Relaxed structures from a DFT study of a Ga vacancy near the interface of pseudomorphic Al0.25Ga0.75N on GaN(0001)

They can include metastable forms and reference structures, such as a clean host or a free molecule. Learned potentials proposed many of the starting structures, and made any amorphous part.

A periodic cell (Al20Ga139N160, charge +3), relaxed in r2SCAN:
319
Lattice="12.7344 0 0 0 11.0283 0 0 0 25.7721" pbc="T T T"
N 6.373 1.841 0.71
N 9.565 1.837 0.671
N 3.21 1.853 0.654
N 12.714 1.851 0.696
N 1.582 4.585 0.717
N 4.779 4.596 0.707
N 7.959 4.596 0.708
N 11.152 4.582 0.718
N 12.733 7.347 0.667
N 3.18 7.352 0.711
N 6.37 7.356 0.661
N 9.552 7.355 0.709
N 1.593 10.085 0.713
N 4.775 10.109 0.708
N 7.964 10.11 0.709
N 11.144 10.117 0.717
Ga 1.587 0.926 0.845
Ga 4.793 0.914 1.297
Ga 7.978 0.921 1.317
Ga 3.183 3.695 1.299
Ga 6.374 3.68 1.326
Ga 9.549 3.67 1.322
Ga 1.582 6.431 1.32
Ga 4.789 6.441 1.304
Ga 7.956 6.437 1.319
Ga 11.138 6.424 1.319
Ga 3.2 9.181 1.311
Ga 6.378 9.184 1.318
Ga 9.551 9.189 1.336
Ga 12.711 9.173 1.303
Ga 11.146 0.926 1.377
Ga 12.73 3.662 1.39
N 4.768 0.91 3.275
N 7.965 0.919 3.284
N 11.109 0.903 3.307
N 3.178 3.697 3.277
N 6.36 3.679 3.293
N 9.534 3.676 3.288
N 12.726 3.707 3.319
N 1.591 6.437 3.293
N 4.786 6.449 3.274
N 7.949 6.437 3.284
N 11.123 6.422 3.286
N 3.193 9.2 3.286
N 6.362 9.198 3.286
N 9.55 9.185 3.297
N 12.711 9.175 3.28
Ga 9.572 1.849 3.912
Ga 6.422 1.851 3.918
Ga 1.559 4.585 3.922
Ga 4.81 4.641 3.924
Ga 7.96 4.605 3.921
Ga 11.13 4.567 3.91
Ga 3.199 7.307 3.92
Ga 9.539 7.35 3.916
Ga 12.699 7.293 3.924
Ga 6.38 7.365 3.926
Ga 4.794 10.104 3.94
Ga 7.964 10.112 3.917
Ga 11.125 10.135 3.919
Ga 3.476 2.024 4.024
Ga 1.573 9.762 4.02
N 0.125 1.774 4.371
N 12.696 1.868 5.556
N 6.356 1.848 5.871
N 3.188 1.853 5.879
N 9.531 1.855 5.878
N 1.595 4.604 5.882
N 4.764 4.598 5.875
N 7.948 4.599 5.879
N 11.117 4.604 5.878
N 3.184 7.354 5.873
N 6.361 7.356 5.879
N 9.537 7.352 5.876
N 12.727 7.356 5.88
N 1.584 10.095 5.877
N 4.772 10.115 5.886
N 7.953 10.117 5.877
N 11.139 10.102 5.881
Ga 7.932 0.918 6.53
Ga 6.365 3.687 6.534
Ga 9.526 3.689 6.539
Ga 4.784 6.437 6.536
Ga 7.948 6.432 6.53
Ga 1.594 6.463 6.536
Ga 11.114 6.456 6.532
Ga 6.375 9.185 6.533
Ga 9.518 9.171 6.53
Ga 1.742 0.83 6.561
Ga 10.961 0.832 6.564
Ga 4.822 0.903 6.558
Ga 3.182 3.722 6.564
Ga 12.715 3.873 6.565
Ga 3.228 9.161 6.558
Ga 12.693 9.172 6.562
N 1.58 0.925 8.44
N 4.767 0.922 8.481
N 7.952 0.923 8.472
N 11.144 0.926 8.454
N 3.179 3.68 8.484
N 6.359 3.679 8.477
N 9.541 3.681 8.477
N 12.728 3.672 8.457
N 1.586 6.435 8.474
N 4.768 6.438 8.475
N 7.952 6.438 8.474
N 11.138 6.435 8.473
N 3.177 9.195 8.483
N 6.361 9.196 8.475
N 9.546 9.196 8.474
N 12.729 9.192 8.483
Ga 6.367 1.847 9.139
Ga 12.723 1.843 9.124
Ga 3.191 1.852 9.14
Ga 9.531 1.853 9.134
Ga 1.596 4.605 9.142
Ga 4.779 4.605 9.139
Ga 7.949 4.605 9.133
Ga 11.117 4.604 9.137
Ga 3.182 7.348 9.141
Ga 12.727 7.346 9.137
Ga 6.364 7.357 9.13
Ga 9.54 7.353 9.133
Ga 1.582 10.096 9.142
Ga 4.779 10.11 9.143
Ga 7.951 10.113 9.133
Ga 11.134 10.101 9.14
N 3.175 1.839 11.065
N 6.362 1.839 11.075
N 9.549 1.84 11.064
N 12.731 1.838 11.053
N 1.587 4.598 11.072
N 4.767 4.599 11.076
N 7.956 4.599 11.073
N 11.138 4.598 11.069
N 3.178 7.353 11.076
N 6.362 7.356 11.068
N 9.547 7.353 11.072
N 12.73 7.356 11.069
N 1.585 10.118 11.069
N 4.772 10.114 11.076
N 7.952 10.114 11.072
N 11.141 10.117 11.07
Ga 1.587 0.924 11.731
Ga 4.771 0.922 11.731
Ga 7.955 0.921 11.728
Ga 11.136 0.924 11.727
Ga 3.18 3.679 11.73
Ga 6.363 3.68 11.719
Ga 9.544 3.678 11.727
Ga 12.728 3.678 11.717
Ga 1.585 6.438 11.732
Ga 4.774 6.438 11.73
Ga 7.952 6.438 11.727
Ga 11.138 6.438 11.728
Ga 3.181 9.193 11.72
Ga 6.364 9.19 11.729
Ga 9.544 9.192 11.716
Ga 12.728 9.191 11.729
N 12.731 3.676 13.648
N 9.548 9.194 13.65
N 1.618 0.94 13.673
N 4.739 0.94 13.675
N 7.987 0.94 13.673
N 11.11 0.94 13.671
N 3.179 3.642 13.674
N 9.548 3.643 13.672
N 6.363 3.679 13.652
N 1.557 6.452 13.676
N 4.802 6.454 13.676
N 7.925 6.454 13.673
N 11.17 6.453 13.673
N 3.178 9.194 13.652
N 6.363 9.158 13.675
N 12.731 9.158 13.673
Al 3.18 1.841 14.289
Ga 6.364 1.841 14.301
Al 9.548 1.841 14.286
Ga 12.731 1.841 14.304
Ga 1.587 4.596 14.302
Ga 4.772 4.598 14.301
Ga 7.955 4.598 14.299
Ga 11.139 4.597 14.3
Ga 3.18 7.355 14.302
Al 6.364 7.355 14.287
Ga 9.547 7.355 14.299
Al 12.73 7.354 14.287
Ga 1.588 10.112 14.303
Ga 4.771 10.112 14.302
Ga 7.956 10.112 14.3
Ga 11.139 10.112 14.301
N 3.18 1.84 16.177
N 9.55 1.84 16.173
N 6.364 1.875 16.25
N 7.926 4.579 16.247
N 11.172 4.579 16.248
N 6.365 7.354 16.174
N 9.549 7.39 16.247
N 12.732 7.356 16.175
N 7.988 10.094 16.248
N 11.11 10.094 16.25
N 12.733 1.875 16.252
N 1.558 4.578 16.251
N 4.803 4.579 16.25
N 3.181 7.391 16.251
N 1.62 10.095 16.252
N 4.741 10.094 16.252
Al 6.365 3.678 16.85
Al 9.548 9.192 16.849
Ga 1.596 0.925 16.86
Ga 4.766 0.925 16.857
Ga 7.963 0.924 16.853
Ga 11.134 0.925 16.857
Ga 3.181 3.67 16.857
Ga 9.548 3.671 16.853
Al 12.731 3.678 16.853
Ga 1.583 6.439 16.854
Ga 4.78 6.439 16.854
Ga 7.951 6.439 16.854
Ga 11.146 6.439 16.854
Al 3.181 9.193 16.854
Ga 6.365 9.185 16.854
Ga 12.732 9.185 16.857
N 6.367 3.678 18.74
N 12.732 3.676 18.745
N 3.18 9.193 18.747
N 9.549 9.191 18.74
N 1.623 0.939 18.819
N 4.74 0.941 18.815
N 7.991 0.939 18.808
N 11.11 0.94 18.814
N 3.182 3.638 18.815
N 9.549 3.64 18.808
N 1.557 6.454 18.81
N 4.807 6.454 18.81
N 7.925 6.454 18.809
N 11.174 6.454 18.809
N 0 9.154 18.815
N 6.366 9.154 18.81
Al 3.182 1.839 19.415
Ga 6.369 1.847 19.406
Al 9.548 1.841 19.406
Ga 12.733 1.846 19.412
Ga 1.585 4.595 19.406
Ga 4.782 4.594 19.406
Ga 7.953 4.594 19.408
Ga 11.144 4.595 19.406
Ga 3.182 7.358 19.407
Al 6.367 7.354 19.407
Ga 9.549 7.36 19.408
Al 12.732 7.352 19.408
Ga 1.595 10.108 19.414
Ga 4.771 10.107 19.406
Ga 7.964 10.108 19.408
Ga 11.133 10.106 19.406
N 3.182 1.838 21.318
N 9.549 1.841 21.298
N 6.368 7.353 21.301
N 12.732 7.35 21.302
N 0.001 1.876 21.386
N 6.37 1.878 21.37
N 1.558 4.58 21.369
N 4.81 4.578 21.37
N 7.927 4.577 21.371
N 11.172 4.578 21.368
N 3.183 7.388 21.371
N 9.551 7.391 21.371
N 1.623 10.093 21.39
N 4.745 10.09 21.371
N 7.993 10.092 21.371
N 11.107 10.089 21.369
Ga 1.596 0.925 21.966
Ga 4.78 0.92 21.952
Ga 7.967 0.923 21.963
Ga 11.126 0.919 21.952
Ga 3.184 3.682 21.954
Al 6.37 3.678 21.963
Ga 9.55 3.67 21.965
Al 12.731 3.686 21.956
Ga 1.584 6.438 21.962
Ga 4.785 6.439 21.959
Ga 7.954 6.437 21.962
Ga 11.144 6.435 21.964
Al 3.191 9.186 21.957
Ga 6.372 9.183 21.96
Al 9.548 9.189 21.966
Ga 12.723 9.178 21.955
N 4.755 0.936 23.924
N 7.998 0.939 23.93
N 11.096 0.935 23.92
N 9.553 3.635 23.932
N 3.186 3.651 23.925
N 6.37 3.677 23.865
N 12.731 3.691 23.857
N 1.556 6.452 23.933
N 4.814 6.456 23.928
N 7.926 6.454 23.928
N 11.174 6.45 23.931
N 12.722 9.141 23.929
N 3.195 9.181 23.863
N 6.371 9.152 23.928
N 9.552 9.191 23.867
N 1.625 0.94 23.99
Ga 6.382 1.846 24.512
Al 9.548 1.839 24.535
Al 3.224 1.862 24.475
Ga 12.684 1.871 24.467
Ga 1.583 4.595 24.52
Ga 4.79 4.601 24.509
Ga 7.96 4.596 24.516
Ga 11.14 4.596 24.527
Ga 3.187 7.343 24.512
Al 12.727 7.341 24.528
Al 6.373 7.354 24.524
Ga 9.549 7.357 24.518
Ga 1.593 10.058 24.458
Ga 4.784 10.105 24.507
Ga 7.966 10.108 24.517
Ga 11.13 10.11 24.523

A periodic cell (Al20Ga139N160, charge +3), relaxed in r2SCAN:
319
Lattice="12.7344 0 0 0 11.0283 0 0 0 25.7721" pbc="T T T"
N 0.085 1.795 0.739
N 3.217 1.818 0.67
N 6.396 1.835 0.709
N 9.592 1.843 0.703
N 4.77 4.577 0.715
N 7.956 4.601 0.712
N 3.183 7.321 0.716
N 6.37 7.343 0.666
N 0.01 7.356 0.683
N 9.568 7.364 0.726
N 1.628 10.087 0.72
N 4.795 10.089 0.703
N 7.982 10.105 0.715
N 1.561 4.555 0.767
N 11.163 4.575 0.756
N 11.169 10.15 0.77
Ga 1.681 0.874 1.338
Ga 4.813 0.896 1.311
Ga 7.982 0.913 1.313
Ga 11.2 0.974 1.299
Ga 3.188 3.648 1.319
Ga 12.718 3.602 1.317
Ga 6.367 3.672 1.328
Ga 9.533 3.687 1.321
Ga 1.585 6.415 1.329
Ga 4.788 6.418 1.323
Ga 7.96 6.446 1.321
Ga 11.16 6.441 1.32
Ga 0.026 9.188 1.324
Ga 3.221 9.154 1.327
Ga 6.388 9.172 1.318
Ga 9.571 9.206 1.341
N 4.79 0.89 3.272
N 7.982 0.923 3.281
N 3.124 3.581 3.285
N 6.345 3.673 3.288
N 9.5 3.716 3.288
N 1.551 6.358 3.298
N 4.763 6.401 3.288
N 7.966 6.468 3.286
N 11.164 6.455 3.289
N 3.205 9.155 3.285
N 6.396 9.18 3.282
N 0.059 9.257 3.292
N 9.616 9.268 3.306
N 11.357 1.244 3.445
N 12.557 3.338 3.448
Ga 3.114 1.699 3.844
Ga 1.68 10.215 3.848
Ga 6.349 1.84 3.917
Ga 4.743 4.559 3.922
Ga 7.897 4.641 3.93
Ga 3.174 7.317 3.918
Ga 6.353 7.348 3.927
Ga 0.023 7.375 3.938
Ga 9.55 7.396 3.926
Ga 4.802 10.081 3.91
Ga 7.968 10.114 3.933
Ga 9.435 1.937 3.969
Ga 1.611 4.534 3.969
Ga 11.005 4.674 3.964
Ga 11.221 10.119 3.974
N 12.186 2.16 4.096
N 12.423 2.023 5.387
N 3.156 1.833 5.821
N 1.586 10.124 5.824
N 6.35 1.849 5.866
N 9.494 1.873 5.882
N 1.576 4.595 5.88
N 4.745 4.585 5.869
N 7.928 4.614 5.877
N 11.087 4.642 5.878
N 3.168 7.341 5.867
N 6.349 7.354 5.876
N 9.535 7.376 5.872
N 12.728 7.373 5.879
N 4.77 10.107 5.865
N 7.949 10.12 5.879
N 11.143 10.123 5.885
Ga 4.793 0.909 6.51
Ga 7.912 0.915 6.541
Ga 11.039 0.905 6.483
Ga 3.175 3.669 6.524
Ga 6.344 3.685 6.53
Ga 12.694 3.78 6.483
Ga 4.766 6.425 6.523
Ga 1.583 6.452 6.533
Ga 7.94 6.451 6.531
Ga 11.122 6.489 6.54
Ga 0.006 9.202 6.53
Ga 3.204 9.163 6.51
Ga 6.36 9.185 6.527
Ga 9.524 9.198 6.536
Ga 1.8 0.795 6.588
Ga 9.5 3.711 6.554
N 11.147 0.941 8.404
N 12.717 3.662 8.405
N 1.576 0.925 8.451
N 4.76 0.924 8.452
N 7.948 0.924 8.472
N 3.171 3.673 8.458
N 6.354 3.681 8.471
N 9.534 3.688 8.476
N 1.579 6.432 8.466
N 4.764 6.435 8.465
N 7.952 6.444 8.471
N 11.135 6.443 8.47
N 3.17 9.195 8.454
N 6.359 9.196 8.468
N 9.547 9.203 8.472
N 12.732 9.198 8.461
Ga 6.356 1.845 9.127
Ga 9.537 1.849 9.114
Ga 12.717 1.847 9.11
Ga 3.192 1.854 9.134
Ga 1.584 4.594 9.109
Ga 4.765 4.603 9.124
Ga 7.94 4.61 9.133
Ga 11.126 4.604 9.116
Ga 3.177 7.35 9.123
Ga 6.356 7.358 9.123
Ga 9.539 7.36 9.132
Ga 12.727 7.356 9.126
Ga 1.583 10.092 9.137
Ga 4.769 10.112 9.12
Ga 7.947 10.113 9.13
Ga 11.14 10.119 9.111
N 9.551 1.839 11.049
N 12.73 1.839 11.043
N 1.583 4.595 11.049
N 3.176 1.839 11.059
N 6.36 1.838 11.066
N 4.764 4.598 11.065
N 7.955 4.6 11.07
N 11.14 4.598 11.053
N 3.176 7.353 11.063
N 6.361 7.355 11.062
N 9.547 7.354 11.069
N 12.729 7.359 11.06
N 1.585 10.116 11.065
N 4.771 10.114 11.062
N 7.952 10.114 11.068
N 11.143 10.122 11.05
Ga 1.587 0.924 11.721
Ga 4.771 0.919 11.723
Ga 7.956 0.923 11.718
Ga 11.137 0.924 11.719
Ga 3.175 3.679 11.72
Ga 6.359 3.679 11.711
Ga 9.546 3.678 11.716
Ga 12.729 3.679 11.707
Ga 1.584 6.435 11.716
Ga 4.771 6.437 11.721
Ga 7.951 6.439 11.724
Ga 11.14 6.437 11.719
Ga 3.182 9.191 11.712
Ga 6.362 9.19 11.721
Ga 9.548 9.196 11.707
Ga 12.727 9.193 11.72
N 6.365 3.677 13.648
N 12.732 3.675 13.642
N 3.181 9.191 13.647
N 9.552 9.193 13.644
N 1.619 0.939 13.666
N 4.742 0.938 13.67
N 7.99 0.94 13.667
N 11.112 0.939 13.665
N 3.179 3.641 13.667
N 9.551 3.641 13.665
N 1.559 6.45 13.665
N 4.804 6.452 13.67
N 7.927 6.453 13.672
N 11.173 6.45 13.667
N 6.365 9.156 13.67
N 12.732 9.156 13.667
Al 3.182 1.839 14.283
Ga 6.367 1.84 14.296
Al 9.551 1.84 14.282
Ga 12.733 1.84 14.299
Ga 1.589 4.595 14.297
Ga 4.774 4.596 14.296
Ga 7.958 4.596 14.296
Ga 11.142 4.595 14.296
Al -0.001 7.352 14.281
Ga 3.182 7.352 14.296
Al 6.366 7.353 14.284
Ga 9.551 7.354 14.296
Ga 1.591 10.11 14.297
Ga 4.774 10.109 14.298
Ga 7.959 10.111 14.295
Ga 11.141 10.111 14.298
N 3.185 1.837 16.173
N 9.555 1.838 16.173
N 0.003 1.873 16.249
N 6.371 1.872 16.248
N 1.562 4.576 16.248
N 4.808 4.576 16.248
N 7.932 4.576 16.248
N 11.176 4.576 16.248
N 0.002 7.351 16.172
N 3.185 7.386 16.248
N 6.37 7.351 16.174
N 9.555 7.388 16.248
N 1.625 10.091 16.248
N 4.747 10.09 16.249
N 7.994 10.091 16.247
N 11.115 10.092 16.249
Ga 1.601 0.921 16.856
Ga 4.772 0.922 16.854
Ga 7.969 0.922 16.855
Ga 11.139 0.922 16.857
Al 0.002 3.675 16.853
Ga 3.185 3.668 16.855
Al 6.37 3.675 16.85
Ga 9.554 3.668 16.856
Ga 1.587 6.435 16.856
Ga 4.784 6.435 16.854
Ga 7.957 6.436 16.854
Ga 11.152 6.436 16.856
Ga 0.002 9.181 16.856
Al 3.186 9.188 16.85
Ga 6.371 9.182 16.854
Al 9.554 9.189 16.851
N 0.005 3.673 18.748
N 6.373 3.674 18.744
N 3.189 9.186 18.744
N 9.559 9.188 18.746
N 1.631 0.934 18.817
N 4.75 0.935 18.813
N 8.001 0.936 18.815
N 11.117 0.935 18.817
N 3.188 3.635 18.814
N 9.558 3.635 18.816
N 1.563 6.448 18.816
N 4.814 6.449 18.813
N 7.934 6.449 18.814
N 11.182 6.449 18.817
N 0.005 9.148 18.816
N 6.375 9.15 18.813
Ga 0.007 1.841 19.414
Al 3.192 1.836 19.411
Ga 6.376 1.841 19.41
Al 9.559 1.836 19.415
Ga 1.592 4.588 19.414
Ga 4.786 4.588 19.411
Ga 7.96 4.589 19.412
Ga 11.154 4.589 19.416
Al 0.006 7.349 19.417
Al 6.374 7.349 19.41
Ga 3.189 7.353 19.412
Ga 9.558 7.356 19.414
Ga 1.604 10.101 19.411
Ga 4.777 10.102 19.409
Ga 7.973 10.104 19.413
Ga 11.144 10.103 19.414
N 3.196 1.834 21.308
N 9.565 1.835 21.314
N 0.009 7.348 21.318
N 6.377 7.346 21.305
N 0.012 1.871 21.385
N 6.381 1.87 21.378
N 1.565 4.569 21.384
N 4.815 4.569 21.378
N 7.937 4.572 21.38
N 11.185 4.572 21.387
N 3.19 7.381 21.379
N 9.563 7.388 21.384
N 1.634 10.082 21.38
N 4.753 10.083 21.375
N 8.006 10.087 21.381
N 11.122 10.089 21.385
Ga 1.614 0.914 21.957
Ga 4.784 0.915 21.962
Ga 7.978 0.918 21.969
Ga 11.149 0.919 21.971
Al 0.009 3.67 21.975
Ga 3.191 3.665 21.97
Al 6.376 3.671 21.968
Ga 9.559 3.666 21.973
Ga 1.595 6.428 21.973
Ga 4.791 6.43 21.965
Ga 7.963 6.434 21.966
Ga 11.157 6.431 21.975
Ga 0.009 9.179 21.973
Al 3.196 9.18 21.967
Ga 6.38 9.177 21.963
Al 9.565 9.188 21.976
N 1.652 0.924 23.933
N 4.76 0.93 23.933
N 8.017 0.937 23.944
N 3.185 3.628 23.949
N 0.008 3.661 23.891
N 6.376 3.672 23.871
N 4.821 6.444 23.934
N 7.938 6.453 23.937
N 6.386 9.143 23.931
N 3.199 9.175 23.872
N 9.575 9.192 23.886
N 11.131 0.94 23.956
N 9.562 3.633 23.952
N 1.563 6.437 23.951
N 11.189 6.444 23.953
N 0.011 9.148 23.954
Ga 0.039 1.821 24.5
Al 3.206 1.825 24.522
Ga 6.385 1.837 24.513
Al 9.569 1.837 24.539
Ga 1.591 4.58 24.533
Ga 4.787 4.586 24.518
Ga 7.959 4.595 24.516
Ga 11.155 4.586 24.528
Al 0.011 7.347 24.54
Ga 3.195 7.34 24.52
Al 6.376 7.346 24.529
Ga 9.561 7.355 24.525
Ga 1.619 10.095 24.512
Ga 4.791 10.095 24.511
Ga 7.976 10.102 24.519
Ga 11.156 10.113 24.535

A periodic cell (Al20Ga139N160, charge +3), relaxed in r2SCAN:
319
Lattice="12.7344 0 0 0 11.0283 0 0 0 25.7721" pbc="T T T"
N 3.141 1.843 0.702
N 6.337 1.836 0.709
N 9.515 1.818 0.67
N 12.648 1.796 0.738
N 4.777 4.601 0.711
N 7.963 4.577 0.715
N 6.362 7.343 0.666
N 9.55 7.322 0.717
N 3.164 7.365 0.726
N 12.722 7.357 0.682
N 4.751 10.105 0.715
N 7.938 10.089 0.703
N 11.105 10.087 0.72
N 1.571 4.576 0.755
N 11.172 4.556 0.767
N 1.563 10.151 0.77
Ga 4.75 0.914 1.313
Ga 7.919 0.897 1.311
Ga 11.052 0.874 1.337
Ga 1.532 0.974 1.298
Ga 0.015 3.602 1.316
Ga 9.545 3.648 1.319
Ga 3.199 3.688 1.321
Ga 6.365 3.672 1.328
Ga 1.573 6.442 1.319
Ga 4.773 6.446 1.321
Ga 7.944 6.418 1.324
Ga 11.147 6.416 1.329
Ga 3.161 9.206 1.341
Ga 6.345 9.172 1.319
Ga 9.511 9.155 1.327
Ga 12.707 9.189 1.324
N 4.751 0.924 3.281
N 7.943 0.89 3.273
N 9.608 3.581 3.285
N 3.233 3.717 3.288
N 6.387 3.672 3.288
N 7.968 6.4 3.288
N 11.181 6.359 3.298
N 1.567 6.457 3.289
N 4.766 6.468 3.286
N 6.335 9.18 3.282
N 9.527 9.154 3.285
N 3.117 9.268 3.306
N 12.674 9.257 3.292
N 1.377 1.244 3.442
N 0.178 3.34 3.445
Ga 9.618 1.7 3.844
Ga 11.052 10.215 3.849
Ga 6.384 1.84 3.917
Ga 4.836 4.641 3.93
Ga 7.989 4.559 3.922
Ga 6.379 7.348 3.927
Ga 9.557 7.317 3.918
Ga 3.182 7.396 3.925
Ga 12.708 7.376 3.938
Ga 4.764 10.114 3.932
Ga 7.93 10.081 3.911
Ga 3.299 1.938 3.969
Ga 11.121 4.534 3.969
Ga 1.728 4.675 3.964
Ga 1.512 10.119 3.974
N 0.552 2.163 4.095
N 0.314 2.026 5.382
N 9.574 1.833 5.822
N 11.145 10.123 5.826
N 6.381 1.849 5.866
N 3.237 1.873 5.882
N 1.645 4.642 5.878
N 4.803 4.614 5.877
N 7.986 4.584 5.869
N 11.156 4.594 5.88
N 9.563 7.34 5.867
N 0.003 7.373 5.879
N 3.196 7.376 5.872
N 6.383 7.353 5.876
N 1.588 10.123 5.884
N 4.782 10.12 5.879
N 7.961 10.107 5.865
Ga 1.694 0.903 6.484
Ga 4.82 0.915 6.54
Ga 7.937 0.909 6.51
Ga 6.388 3.685 6.53
Ga 9.556 3.668 6.525
Ga 0.038 3.781 6.483
Ga 7.965 6.424 6.523
Ga 1.61 6.489 6.54
Ga 4.791 6.45 6.53
Ga 11.148 6.452 6.533
Ga 3.207 9.198 6.536
Ga 6.371 9.185 6.527
Ga 9.526 9.16 6.51
Ga 12.725 9.201 6.53
Ga 10.924 0.79 6.593
Ga 3.232 3.711 6.554
N 1.583 0.941 8.404
N 0.014 3.661 8.405
N 4.782 0.924 8.472
N 7.971 0.923 8.453
N 11.154 0.924 8.453
N 3.197 3.688 8.476
N 6.377 3.681 8.471
N 9.56 3.672 8.458
N 1.596 6.442 8.47
N 4.779 6.443 8.471
N 7.967 6.435 8.465
N 11.152 6.431 8.466
N -0.001 9.198 8.461
N 3.184 9.202 8.472
N 6.372 9.196 8.468
N 9.561 9.194 8.455
Ga 0.015 1.847 9.111
Ga 3.194 1.849 9.114
Ga 6.375 1.845 9.127
Ga 9.538 1.854 9.136
Ga 1.605 4.604 9.116
Ga 4.792 4.61 9.132
Ga 7.966 4.602 9.125
Ga 11.148 4.594 9.109
Ga 9.554 7.349 9.123
Ga 0.005 7.355 9.126
Ga 3.192 7.36 9.132
Ga 6.375 7.357 9.123
Ga 1.591 10.118 9.111
Ga 4.785 10.113 9.13
Ga 7.962 10.111 9.121
Ga 11.148 10.091 9.139
N 0.002 1.838 11.043
N 3.181 1.839 11.049
N 11.149 4.594 11.049
N 6.372 1.837 11.066
N 9.555 1.839 11.06
N 1.591 4.597 11.053
N 4.777 4.6 11.07
N 7.968 4.598 11.065
N 0.002 7.358 11.06
N 3.185 7.354 11.069
N 6.371 7.354 11.062
N 9.555 7.352 11.063
N 1.589 10.121 11.05
N 4.78 10.113 11.068
N 7.961 10.113 11.062
N 11.146 10.115 11.066
Ga 1.594 0.924 11.719
Ga 4.775 0.922 11.718
Ga 7.96 0.919 11.724
Ga 11.145 0.923 11.721
Ga 0.003 3.678 11.707
Ga 3.185 3.677 11.716
Ga 6.372 3.679 11.712
Ga 9.556 3.679 11.72
Ga 1.592 6.437 11.719
Ga 4.78 6.439 11.724
Ga 7.96 6.436 11.721
Ga 11.147 6.435 11.716
Ga 0.005 9.193 11.721
Ga 3.183 9.196 11.707
Ga 6.369 9.19 11.721
Ga 9.549 9.19 11.712
N 6.366 3.677 13.648
N 12.733 3.675 13.642
N 3.179 9.193 13.644
N 9.55 9.191 13.647
N 1.619 0.939 13.665
N 4.741 0.939 13.667
N 7.989 0.938 13.67
N 11.112 0.938 13.666
N 3.18 3.641 13.665
N 9.552 3.641 13.667
N 1.559 6.45 13.667
N 11.173 6.449 13.665
N 4.804 6.453 13.672
N 7.928 6.452 13.67
N -0.001 9.156 13.667
N 6.366 9.156 13.67
Al 3.181 1.84 14.282
Ga 6.365 1.839 14.297
Al 9.55 1.839 14.283
Ga 12.733 1.84 14.299
Ga 1.59 4.595 14.296
Ga 4.774 4.596 14.296
Ga 7.958 4.596 14.297
Ga 11.143 4.595 14.297
Ga 3.181 7.354 14.296
Al 6.366 7.353 14.284
Ga 9.55 7.352 14.296
Al 12.733 7.352 14.281
Ga 1.59 10.111 14.298
Ga 4.772 10.11 14.295
Ga 7.957 10.109 14.298
Ga 11.141 10.109 14.297
N 3.177 1.838 16.172
N 9.547 1.837 16.173
N 6.362 1.872 16.248
N 12.729 1.873 16.249
N 1.556 4.576 16.248
N 4.8 4.576 16.248
N 7.924 4.575 16.248
N 11.17 4.576 16.248
N 3.177 7.387 16.248
N 6.362 7.351 16.174
N 9.547 7.386 16.248
N 12.73 7.351 16.172
N 1.617 10.092 16.249
N 4.738 10.091 16.247
N 7.985 10.09 16.249
N 11.107 10.091 16.248
Ga 1.593 0.922 16.857
Ga 4.763 0.921 16.855
Ga 7.96 0.922 16.854
Ga 11.131 0.921 16.856
Ga 3.178 3.668 16.856
Al 6.361 3.675 16.85
Ga 9.546 3.668 16.855
Al 12.729 3.675 16.853
Ga 1.58 6.436 16.856
Ga 4.775 6.436 16.854
Ga 7.948 6.435 16.854
Ga 11.145 6.436 16.856
Al 3.177 9.189 16.851
Ga 6.361 9.182 16.854
Al 9.546 9.188 16.851
Ga 12.729 9.181 16.856
N 6.358 3.674 18.744
N 12.727 3.673 18.748
N 3.173 9.188 18.746
N 9.543 9.186 18.744
N 1.615 0.936 18.817
N 4.731 0.936 18.814
N 7.983 0.935 18.813
N 11.101 0.934 18.817
N 3.174 3.636 18.816
N 9.544 3.636 18.814
N 1.55 6.449 18.817
N 4.798 6.45 18.814
N 7.918 6.449 18.813
N 11.169 6.448 18.816
N 12.726 9.148 18.816
N 6.357 9.15 18.813
Al 3.174 1.836 19.415
Ga 6.357 1.841 19.41
Al 9.54 1.836 19.411
Ga 12.725 1.842 19.414
Ga 1.578 4.589 19.416
Ga 4.772 4.59 19.412
Ga 7.946 4.588 19.411
Ga 11.14 4.589 19.414
Al 6.358 7.349 19.41
Al 12.726 7.349 19.417
Ga 3.174 7.357 19.414
Ga 9.543 7.354 19.412
Ga 1.588 10.104 19.414
Ga 4.759 10.104 19.413
Ga 7.955 10.102 19.409
Ga 11.128 10.101 19.411
N 3.168 1.836 21.314
N 9.537 1.835 21.308
N 6.356 7.347 21.305
N 12.724 7.348 21.318
N 6.352 1.871 21.378
N 12.72 1.871 21.385
N 1.547 4.572 21.387
N 4.795 4.573 21.38
N 7.918 4.569 21.378
N 11.167 4.57 21.384
N 3.17 7.388 21.383
N 9.542 7.381 21.379
N 1.61 10.089 21.385
N 4.726 10.087 21.381
N 7.98 10.084 21.375
N 11.098 10.082 21.38
Ga 1.584 0.919 21.97
Ga 4.754 0.918 21.969
Ga 7.949 0.916 21.962
Ga 11.118 0.914 21.957
Ga 3.173 3.667 21.973
Al 6.356 3.672 21.968
Ga 9.541 3.665 21.97
Al 12.724 3.671 21.975
Ga 1.575 6.432 21.975
Ga 4.77 6.435 21.966
Ga 7.941 6.43 21.965
Ga 11.138 6.428 21.973
Al 3.168 9.188 21.976
Ga 6.353 9.178 21.963
Al 9.536 9.181 21.968
Ga 12.723 9.18 21.973
N 4.715 0.937 23.944
N 7.972 0.93 23.933
N 11.081 0.924 23.933
N 9.547 3.628 23.949
N 6.357 3.672 23.871
N 12.725 3.661 23.891
N 7.912 6.444 23.934
N 4.794 6.453 23.937
N 6.346 9.144 23.931
N 3.157 9.192 23.886
N 9.534 9.175 23.872
N 1.602 0.941 23.956
N 3.171 3.634 23.952
N 1.544 6.444 23.953
N 11.169 6.437 23.951
N 12.722 9.149 23.954
Al 3.164 1.838 24.539
Ga 6.348 1.838 24.513
Al 9.526 1.825 24.522
Ga 12.693 1.821 24.5
Ga 1.578 4.587 24.528
Ga 4.773 4.596 24.516
Ga 7.946 4.586 24.518
Ga 11.141 4.58 24.533
Al 6.356 7.346 24.529
Ga 9.537 7.34 24.52
Al 12.721 7.347 24.54
Ga 3.172 7.355 24.525
Ga 1.577 10.113 24.535
Ga 4.757 10.102 24.519
Ga 7.941 10.096 24.511
Ga 11.114 10.095 24.512
